DFT results

CaZnSi2N4 (I-4) was studied in r2SCAN, where its average ħω_LO equals 74 meV. Within r2SCAN + spin-orbit coupling, p-type conduction in Ca3SeS2 (No. 164) is found to have a peak thermoelectric power factor per relaxation time at 300 K of 4.6 ×10¹⁰ W/(m K² s), a peak thermoelectric power factor per relaxation time at 600 K of 13 ×10¹⁰ W/(m K² s) and a peak thermoelectric power factor per relaxation time at 900 K of 25 ×10¹⁰ W/(m K² s). Within r2SCAN, Ca6Sn2NF (No. 225) (temp. 300 K) is found to have a frequency at which the normalised accumulated lattice thermal conductivity reaches 50% of 66 cm⁻¹ and a frequency at which the normalised accumulated lattice thermal conductivity reaches 90% of 142 cm⁻¹. Na3VOS3 (No. 36) was studied in r2SCAN, where its refractive index for light polarized along the a axis equals 2.040, its refractive index n_b (E ∥ b) equals 2.031 and its index of refraction for c-polarized light equals 1.791.